First-principles data

Task: estimate the BEEF-vdW on rev-vdW-DF2 geometries result for an ordered monolayer of the thiol C10H5F17S (R-SH → RS* + H*, R = 1H,1H,2H,2H-perfluorodecyl, H* on a surface anion) on bare (10-10)-oriented AlN surface (2.59 molecules/nm², 2 per cell) (remark: not checked against measurements; a packing with broken molecules is lower, so the layer may not last).
Answer: reaction energy per molecule (from the uncoated surface and the gas, negative if favourable) -3.49 eV

Q: What does PBEsol ΔSCF on r2SCAN+rVV10 geometries give for a surface Rh atom (bonded to 9 Rh, and to W of the adsorbate; 0.2 Å above the adsorbate-free surface's top heavy atom) beside the adsorbed product of the step WF6 → WF5* + F* on clean (111) surface of rhodium (adsorbed at a surface density of 1.01 × 10¹⁴ per cm²) (remark: its lab check passed, but had no case like this; the product may have lower forms)?
A: The core-level Rh 3d5/2 binding energy (from the Fermi level, calibrated to one measured line) is 307.36 eV and the core-level Rh 3d5/2 binding-energy shift (relative to the substrate's own line) is 0.14 eV.

Task: estimate the HSE06-D3(BJ)//r2SCAN+rVV10 result for the reaction As (adatom) + Si (top layer) → As (top layer) + Si (adatom) (an adatom's exchange into the top layer) on clean Si(001)-2×1, strained by +1.5% in its plane (2.44 nm² cell) (remark: not checked against measurements; a bare dimer is flat rather than buckled in some state; a structure isn't fully relaxed; on this stretched face a flat dimer may be lower; the path was followed in a higher electronic state).
Answer: reverse barrier (largest rise from a minimum to a saddle) 1.49 eV

Task: estimate the HSE06-D3//r2SCAN+rVV10 result for ClF3* on rutile SnO2(110) fluorinated with 4.7 on-top and 4.7 bridging F per nm² (molecular adsorption, coverage 0.78 nm⁻²) (remark: not checked against measurements; depends on the slab's thickness).
Answer: adsorption energy (negative if bound) -0.30 eV

Q: What does harmonic transition-state theory on optB88-vdW//rev-vdW-DF2 give for SiH3CH3* → SiH2CH3* + H* on the Ni-terminated (100) surface of δ-Ni2Si (b < a < c setting) with 5.7 CO/nm² preadsorbed (supercell area of 1.05 nm²) (remark: the same calculation in rev-vdW-DF2 missed its lab check on clean surfaces' barriers; the layer rearranges into a higher form than its reference, and a lower one may exist; no saddle was found on the path)?
A: The log10 of the forward rate constant in s⁻¹ (200 °C) is 12.4, the log10 of the forward rate constant in s⁻¹ (300 °C) is 12.6, the log10 of the forward rate constant in s⁻¹ (400 °C) is 12.8, the log10 of the backward rate constant in s⁻¹ (300 °C, per site at unit coverages) is 13.1 and the log10 of the reaction probability per collision from the gas (300 °C, if the layer doesn't block it) is 0.0.

Q: What does PBEsol with a finer k-mesh on r2SCAN+rVV10 geometries give for the short-circuited W(110)/Pca2_1-Hf0.5Zr0.5O2(001)/W(110) heterostructure (8 cation planes thick, ordered alloy, bcc W strained to fit the film, single domain, polarization counted from cubic fluorite, with Sn in place of all the outermost cations at its top interface, at the top electrode) (remark: the same calculation in r2SCAN+rVV10 missed its lab check; an interface reacted; includes any change in the interface's bonding)?
A: The change in the electron barrier on polarization switching (pointing away from the electrode minus toward it) is -0.11 eV.

Task: estimate the r2SCAN result for wz-ZnO with Ga and compensating vacancies on 12.5% and 6.25% of the cation lattice sites, respectively (cell and ions relaxed to zero stress, one Zn39Ga6O48 SQS cell, single ferroelectric domain) (remark: the same calculation in r2SCAN+rVV10 missed its lab check).
Answer: piezoelectric constant d33 13.0 pm/V, piezoelectric constant d31 -5.7 pm/V, piezoelectric constant d15 -11.7 pm/V and piezoelectric constant d33,f of a clamped film (along c) 7.25 pm/V

Task: estimate the r2SCAN result for a Ga atom (bonded to 4 O; 3.56 Å from the defect) at an O vacancy (charge +2; the missing O was bonded to 1 Ga and 3 Zn; nearest metals Ga at 2.0 Å, Zn at 2.1 Å, Zn at 2.7 Å, Zn at 2.8 Å and Ga at 3.4 Å) in amorphous In-Ga-Zn-O (In:Ga:Zn = 1:3:6) (remark: such values missed their lab check; a learned potential made the glass).
Answer: quadrupole coupling C_Q of ⁷¹Ga 10.8 MHz and field-gradient asymmetry η 0.30

Q: What does r2SCAN+rVV10 give for a surface O atom (bonded to Zr, and to Si of the adsorbate; accepting an H bond from O; 0.3 Å below the adsorbate-free surface's top heavy atom) beside the adsorbed product of the step O-H* + SiH3(NiPr2) → O-SiH3* + HNiPr2 on hydroxylated monoclinic ZrO2(-111), with 2.3 terminal OH, 2.3 bridging OH and 2.3 H2O per nm² (coverage 0.75 per nm²) (remark: the product may have lower forms)?
A: The bond length O-Zr is 2.13 Å, the bond length O-Si (to the adsorbate) is 1.62 Å and the hydrogen-bond length from H to its acceptor (accepted from O) is 1.64 Å.

Task: estimate the RPBE//r2SCAN+rVV10 result for the etch step (*O)Si(CH3)3 + HF(g) + H2O(g) → *OH + H2O(g) + SiF(CH3)3(g) (HF breaking the last Si-O back bond, with H2O as the proton's relay) on SiO2(101) surface in the α-cristobalite phase with a silanol number of 4.9 OH/nm² (single silanols) (cell area 1.63 nm²) (remark: r2SCAN+rVV10 missed its lab check on barriers).
Answer: activation barrier (from the adsorbed state) 1.71 eV, transition-state energy (relative to the separated reactants) 1.12 eV and reverse barrier (from the adsorbed products) 1.96 eV

Q: What does r2SCAN-D4//ωB97X-D3(BJ) give for an intermediate of the gas-phase ligand exchange Ru(acac)2(CO)2 + AlH3 → RuH(acac)(CO)2 + AlH2(acac) (singlet, with both the old and the new bonds; acac: acetylacetonate) (remark: not checked against measurements)?
A: The enthalpy at 298 K relative to the separated reactants is -165.8 kJ/mol.

Q: What does HSE06 on r2SCAN geometries give for the recoil ejection of AlF from the surface of rearranged amorphous Al2O3 with OH, then modified by adding 3.6 HF per nm² (AlF incl. shared ligands, outward surface-normal kick, 5 Al-O, 1 F-Al surface bonds, Al 3.63 Å below the top atom, 1.11 nm² cell, 0 K) (remark: not checked against measurements; a learned potential made the glass)?
A: The frozen-atom removal energy (to take neutral AlF far away with every atom frozen) is 14.02 eV.

Task: estimate the r2SCAN ΔSCF on r2SCAN+rVV10 geometries result for an O atom (in CO; bonded to C; accepting an H bond from N) of reacted CO (turned into CH2NO (with NH2 from the slab, on Si)) on a-Si2N2O terminated by NH2 (1.7 nm⁻²), OH (3.4 nm⁻²) and NH (3.4 nm⁻²) (adsorbed at a surface density of 0.85 × 10¹⁴ per cm²) (remark: its lab check passed, but had no case like this; one small patch, and a learned potential made the glass; the surface is metastable, as it has a lower form; other products may be lower).
Answer: core-level O 1s binding energy (from the vacuum level of the adsorbate-free surface, calibrated to one measured line) 536.20 eV, core-level O 1s binding-energy shift (relative to the substrate's own line) -0.15 eV, initial-state part of the O 1s shift (relative to the substrate's own line) -0.53 eV and final-state (screening) part of the O 1s shift (relative to the substrate's own line) 0.38 eV

Task: estimate the r2SCAN ΔSCF on HSE06 geometries result for an O atom (bonded to 1 H at 0.96 Å and 1 Si at 1.65 Å with an angle of 115°; bonded to the added H; 1.3 Å into the amorphous SiO2 from the interface) at interstitial H (charge +1; 2.1 Å into the amorphous SiO2 from the interface) in a stack of orthorhombic Hf0.5Zr0.5O2(100)/amorphous SiO2 stack (remark: atoms' shifts narrowly missed their lab check; one small model of the interface; the alloy is an ordered stand-in; includes this model's interface dipole).
Answer: core-level O 1s binding-energy shift (relative to the mean line inside the orthorhombic Hf0.5Zr0.5O2 without the defect) 2.26 eV

Q: What does DD-PBE0 + transition-state theory with r2SCAN prefactors give for interstitial H in amorphous InGaZnO4 of low density (4.75 g/cm³) (168-atom sample no. 4) (remark: a learned potential made the glass; the activation energy is too high, to judge by measurements)?
A: The log10 of the defect's diffusivity in cm²/s (at 100 °C, Fermi level at the conduction band minimum, with trapping at charge -1) is -25.9, the log10 of the defect's diffusivity in cm²/s (at 200 °C, Fermi level at the conduction band minimum, with trapping at charge -1) is -20.6, the log10 of the defect's diffusivity in cm²/s (at 300 °C, Fermi level at the conduction band minimum, with trapping at charge -1) is -17.1 and the log10 of the defect's diffusivity in cm²/s (at 400 °C, Fermi level at the conduction band minimum, with trapping at charge -1) is -14.7.

Q: What does optB88-vdW//rev-vdW-DF2 give for the reaction HF* → F* + H* on Al-terminated D023-ZrAl3(110) (remark: not checked against measurements)?
A: The reaction energy (each species adsorbed separately) is -1.97 eV.

Task: estimate the RPBE//rev-vdW-DF2 result for the reaction HfH(NH2)CpCl2* → HfH(NH2)CpCl* + Cl* on Hf/N-terminated HfN(100) (remark: this method puts whole depositions too far uphill).
Answer: reaction energy (each species adsorbed separately) -0.32 eV

Task: estimate the BEEF-vdW on rev-vdW-DF2 geometries result for an ordered monolayer of the thiol C12H26S (R-SH → RS* + H*, R = dodecyl, H* on a surface anion) on clean h-La2O3(0001) surface (4.99 molecules/nm², 2 per cell) (remark: this kind of calculation missed its lab check; such changes were mostly too negative; includes a rearrangement of the surface).
Answer: change in work function on coating (the step in the vacuum level, with no band bending) -0.12 eV

Task: estimate the HSE06 on r2SCAN geometries result for a Ga atom (with a share of the trapped electrons; neighbours O at 1.80, 1.90 and 1.96 Å; nearest metal Ga at 2.35 Å; 1.77 Å from the defect) at an O vacancy holding one H (charge -1; as H on metal; the missing O was bonded to 3 Ga; nearest metals Ga at 1.8 Å, Ga at 1.8 Å, Ga at 1.9 Å, Zn at 3.6 Å and Ga at 3.6 Å) in amorphous Ga-Zn oxide (Ga:Zn = 5:1) (remark: such values missed their lab check; a learned potential made the glass; metals trap two of the electrons).
Answer: quadrupole coupling C_Q of ⁷¹Ga -28.7 MHz and field-gradient asymmetry η 0.59

Q: What does harmonic transition-state theory on RPBE//rev-vdW-DF2 give for the decomposition of surface-bound MoO2Cl2 to surface-bound MoO2Cl and Cl on Mo(110) with 10.7 coadsorbed O atoms per nm² (supercell area of 1.12 nm²) (remark: the layer rearranges into a higher form than its reference, and a lower one may exist; an adsorbed state may be short-lived; it may split as it lands; the layer has a lower arrangement that the search missed; the saddle has no imaginary mode on a rigid slab; DFT didn't follow the whole path; may be too fast, as any rise to the separated fragments isn't counted)?
A: The log10 of the forward rate constant in s⁻¹ (200 °C) is 12.0, the log10 of the forward rate constant in s⁻¹ (300 °C) is 12.0 and the log10 of the forward rate constant in s⁻¹ (400 °C) is 12.1.

Q: What does r2SCAN+rVV10//rev-vdW-DF2 give for the reaction CH3OH* → CH2OH* + H* on Ru(0001) precovered with 1.3 dmpd per nm² (1.59 nm² cell, dmpd: 2,4-dimethylpentadienyl) (remark: not checked against measurements)?
A: The reaction energy (each species adsorbed separately) is -0.20 eV.

Q: What does HISS give for a defect pair of a vacancy on the Si sublattice and H in an interstitial position (V_Si–H_i) in 4H-silicon carbide (h configuration on the Si sublattice, M(q = 0) = 1 μ_B, M(q = -1) = 2 μ_B) (remark: may be a broken-symmetry spin state; the spin is unsure; such values missed their lab check)?
A: The relaxation energy (charge 0, from the geometry of charge -1) is 0.42 eV, the Huang Rhys factor (charge 0, from the geometry of charge -1) is 6.2, the effective phonon energy (charge 0, along the 0/-1 configuration coordinate) is 60 meV, the relaxation energy (charge -1, from the geometry of charge 0) is 0.31 eV, the Huang Rhys factor (charge -1, from the geometry of charge 0) is 4.8 and the effective phonon energy (charge -1, along the 0/-1 configuration coordinate) is 56 meV.

Task: estimate the HSE06 result for oxygen vacancy with incorporated nitrogen near the interface between amorphous HfO2 and the amorphous In2O3 beneath it (at a depth of 2.0 Å in amorphous HfO2 from interface 1) (remark: one site in one model; a metastable level; includes a wider rearrangement of the stack; this method missed its lab check).
Answer: transition level above valence band of amorphous In2O3 (+2/+1) 2.00 eV

Task: estimate the r2SCAN result for vacancy-assisted Bi migration in MoSi2 (molybdenum disilicide) (space group I4/mmm, No. 139) (substitutional on the Si site, paired with a Si vacancy, chemical potentials limited by the elemental phases or spontaneous vacancy formation, competing compounds neglected) (remark: this method missed its lab check; may not be converged with the cell's size; diffusion in real samples may be far faster).
Answer: activation energy of diffusion with equilibrium vacancies (Mo-rich) 1.53 eV and activation energy of diffusion with equilibrium vacancies (Si-rich) 2.24 eV

Task: estimate the r2SCAN with HSE06 band edges result for Ge substituting for As (Ge_As) in luzonite Ga0.75Al0.25As (space group P-43m, No. 215) (ordered alloy, chemical potentials referenced to the elemental phases) (remark: not checked against measurements).
Answer: formation energy with Fermi level in mid gap 1.18 eV and most stable charge with Fermi level in mid gap -1 e

Task: estimate the r2SCAN result for the Ag-B pair (Ag on Cu's site and interstitial B) in Cu (space group Fm-3m) (108-site supercell, 2.14 Å apart, sharing 4 host neighbours, B beside 5 Cu).
Answer: change in the relaxation volume on pairing 0.3 Å³, largest displacement of a host atom 0.32 Å, Bader charge of Ag -0.12 e, shortest Ag-Cu distance 2.55 Å, displacement of Ag off the lattice site 0.13 Å and Bader charge of B -0.18 e

Task: estimate the rev-vdW-DF2 result for an ordered monolayer of the phosphonic acid C4H11O3P (R-PO(OH)2 → RPO3H* + H*, R = butyl, H* on a surface anion) on bare rutile TiO2(110) (2.61 molecules/nm², 1 per cell) (remark: this kind of calculation missed its lab check; sensitive to the slab's thickness; such tilts were far too large).
Answer: tilt of the tails from the surface normal 88 degrees

Task: estimate the LAK on r2SCAN geometries result for a Zn atom (bonded to 4 O; 3.85 Å from the defect) at interstitial H (charge -1; as H on metal; nearest metals Ga at 1.6 Å, In at 2.1 Å, In at 2.9 Å, Zn at 3.4 Å and Ga at 3.7 Å) in amorphous In-Ga-Zn-O (In:Ga:Zn = 2:1:3) (remark: such values missed their lab check; a learned potential made the glass; usually not the lowest form at this charge; includes a lasting rearrangement of the glass).
Answer: quadrupole coupling C_Q of ⁶⁷Zn 21.7 MHz

Q: What does optB86b-vdW on r2SCAN geometries give for Pd migration by the interstitial mechanism in ZrB2 (space group P6/mmm) (remark: not checked against measurements)?
A: The migration barrier (within the (001) plane) is 3.28 eV, the upper bound on the migration barrier (in all three dimensions) is 3.44 eV, the energy of the true interstitial above the lowest form, where it takes a host atom's site is 2.93 eV and the migration barrier as a true interstitial, never resting on a host atom's site is 0.35 eV.

Q: What does rev-vdW-DF2 give for O in a subsurface interstitial site of TiN(100) (adsorbate density 5.6 O nm⁻² (4/cell), lowest-energy position of the weakest-bound atom for depths from 2.15 to 4.3 Å, remaining adsorbates on the surface) (remark: metastable, as a structure with a displaced host atom lies over 1 eV lower)?
A: The vibrational frequency of O in the fixed host (lowest of three modes) is 622 cm⁻¹, the vibrational frequency of O in the fixed host (middle of three modes) is 637 cm⁻¹ and the vibrational frequency of O in the fixed host (highest of three modes) is 683 cm⁻¹.

Task: estimate the RPBE result for NbAl3 (space group I4/mmm) (D022 structure, in tension along [100], other stresses relaxed) (remark: past the first instability in r2SCAN).
Answer: true tensile stress (at 14.6% tensile strain) 20.6 GPa, true tensile stress (at 15% tensile strain) 20.4 GPa, true tensile stress (at 15.6% tensile strain) 20.1 GPa, true tensile stress (at 16.2% tensile strain) 19.2 GPa and true tensile stress (at 17.5% tensile strain) 2.04 GPa

Q: What does PBEsol give for beryllium at the coincidence-lattice interface between the (111) face of Cu and the (0001) face of Ru (solute coverage 1 atom per 0.72 nm², 13:12 coincidence cell, 16.1° rotation, Ru strained -2.7% and -2.7%) (remark: the same calculation in r2SCAN missed its lab check; an idealized interface, with no sites tried inside the Ru; the conductor would break within itself first)?
A: The Rice-Wang change in the work of separation per solute atom (negative if embrittling) (solute on the Ru fracture surface) is 0.61 eV.